DFT results

Calculations on GdNbO4 in C2/c (+2% uniaxial strain along [010]) with r2SCAN (remark: doubtful) yield an electron effective mass m* of 1.25 mₑ.
Calculations on AlGeTaO6 in P4_2nm, no. 102 (+3% uniaxial strain along [001], other dimensions held) with PBEsol yield an electron effective mass m* of 0.69 mₑ.
Calculations on K2Ga2As3 in P2_1/c, no. 14 (+0.75% uniaxial strain along [100]) with HSE06 yield an electron effective mass m* of 0.18 mₑ.
Calculations on C8H10N2 in P21/c with r2SCAN+D3(BJ) (remark: doubtful: the result may have an error that comes from the set-up or the analysis) yield an electron effective mass m* of 1.60 mₑ.
With LDA (VWN), we obtain for BiCrBr6 in C2, no. 5 an electron effective mass m* of 1.68 mₑ.
Calculations on ZnHgS2 in P2_1/m, no. 11 with HSE06 yield an electron effective mass m* of 0.21 mₑ.
With PBEsol, we obtain for CsAgS3 in C2/c, no. 15 (+1% biaxial strain in the (001) plane) an electron effective mass m* of 0.44 mₑ.
Calculations on SnZn4S3Se2 in Imm2 with WC (remark: doubtful) yield an electron effective mass m* of 1.57 mₑ.
Calculations on LiYbTe2 in R-3m, no. 166 with BEEF-vdW yield an electron effective mass m* of 0.41 mₑ.
With PBEsol+D3(BJ), we obtain for InGaS2Se in Cmc2_1, no. 36 an electron effective mass m* of 0.15 mₑ.
Calculations on SrInGaO4 in Imma, no. 74 (on the lattice of BaInGaO4) with r2SCAN yield an electron effective mass m* of 0.28 mₑ.
Calculations on NiN4H6O4 in C2/m, no. 12 (at 4 GPa) with GAM yield an electron effective mass m* of 1.57 mₑ.
With r2SCAN, we obtain for zirconium germanate in I-4m2, no. 119 an electron effective mass m* of 0.59 mₑ.
With HSE12s, we obtain for Cu2ZnTiS4 in I-4, no. 82 an electron effective mass m* of 0.76 mₑ.
With PBEsol, we obtain for rubidium tetrachloroaurate in C2/c, no. 15 (remark: doubtful) an electron effective mass m* of 3.89 mₑ.
With LDA+SOC, we obtain for krypton in Fm-3m, no. 225 an electron effective mass m* of 0.51 mₑ. Experiment gives Kr (solid, Fm-3m) an electron mass of 0.5 m_e (from Wannier series of methyl iodide impurity, impurity absorption spectra).